Calculated properties

[rev-vdW-DF2] 4H-SiC(0001), with one OH on each top Si atom, ordered monolayer of the aminosilane C15H36N2Si (O-H* + R-SiMe2(NMe2) → O-SiMe2R* + HNMe2, R = 11-aminoundecyl), packing density 3.05 molecules/nm², 1 per supercell (remark: not checked against measurements; on the hexagonally stacked one of this polytype's two terraces): ΔE_rxn per molecule (vs uncoated surface + gas, negative if favourable) = -0.97 eV, area-normalized reaction energy with respect to the uncoated substrate and the vapor (negative values favorable) = -3.0 eV/nm²